DFT results

MgGeAs2 in I-42d | DFT-PBEsol | formation energy from the elements -0.23 eV per atom
CsTeO4 in I41/amd, no. 141 | DFT-PBE (remark: doubtful: it includes the strain energy of another functional's geometry) | formation energy from the elements -0.63 eV per atom
PbIn4Te3 in I4/mcm, no. 140 | optB88-vdW | formation energy from the elements -0.29 eV per atom
Mg3AlBS6 in Pmn21 | DFT-PBE | formation energy from the elements -1.09 eV per atom
MoSiC2 in P63mc | optB88-vdW (remark: doubtful: it includes the strain energy of another functional's geometry) | formation energy from the elements 0.26 eV per atom
NaAg2Cu3Cl6 in P31m | PBE+D4 (remark: doubtful: it includes the strain energy of another functional's geometry) | formation energy from the elements -0.63 eV per atom
MoTiW2Se8 in Pmm2, no. 25 | PET-MAD-S 1.6 (machine-learned potential) (remark: doubtful: it includes the strain energy of another functional's geometry) | formation energy from the elements -0.77 eV per atom
Ga3BP4 in P-43m, no. 215 | SevenNet-0 (machine-learned potential) | formation energy from the elements -0.31 eV per atom
MoW2SiGe5 in C2, no. 5 | PET-MAD-S 1.6+D3(BJ) (machine-learned potential) | formation energy from the elements -0.02 eV per atom
spinel magnesium indium sulfide | DFT-r2SCAN | formation energy from the elements -1.07 eV per atom
NbTaSc2Li4S8 in C2/m, no. 12 | rev-vdW-DF2 (remark: doubtful: it includes the strain energy of another functional's geometry) | formation energy from the elements -1.58 eV per atom
NbBiTe4 in Pmn21, no. 31 | PET-OMAD-S (machine-learned potential) | formation energy from the elements -0.20 eV per atom
ordered Hf0.25Zr0.75N in P-6m2, no. 187 | PET-OMAD-S (machine-learned potential) | formation energy from the elements -1.93 eV per atom
VTiO4 in P21/m, no. 11 | DFT-PBEsol | formation energy from the elements -2.74 eV per atom
Zr3SnSi4S2O14 in Pm | DFT-r2SCAN | formation energy from the elements -2.79 eV per atom
wurtzite lithium bromide | DFT-PBE (remark: doubtful: it includes the strain energy of another functional's geometry) | formation energy from the elements -1.64 eV per atom; vs experiment: LiBr (Fm-3m): formation enthalpy -350.9 kJ/mol (298 K)
Ti2GeO6 in C2, no. 5 | DFT-PBE | formation energy from the elements -2.49 eV per atom
Sb4Te3Se3 in Cm | MACE-MPA-0 (machine-learned potential) | formation energy from the elements -0.21 eV per atom
Hf3Ge2SiN8 in C2/m, no. 12 | DFT (LDA) (remark: doubtful: it includes the strain energy of another functional's geometry) | formation energy from the elements -1.31 eV per atom
W3Al2MoN6 in Cm | PET-OMat-S (machine-learned potential) | formation energy from the elements -0.55 eV per atom
ordered W0.5Mo0.5Si2 in P4/mmm, no. 123 | PET-OMat-S (machine-learned potential) | formation energy from the elements -0.41 eV per atom
TiHf2Se3Te3 in Cm, no. 8, two-dimensional crystal, 1 layer thick | PBE+D3(BJ) | formation energy from the elements -0.89 eV per atom
Cr3Ti3S in Cm, no. 8 | DFT-PBE (remark: doubtful: it includes the strain energy of another functional's geometry) | formation energy from the elements -0.07 eV per atom
CdAl2S2O2 in Imma | MACE-MPA-0 (machine-learned potential) | formation energy from the elements -1.61 eV per atom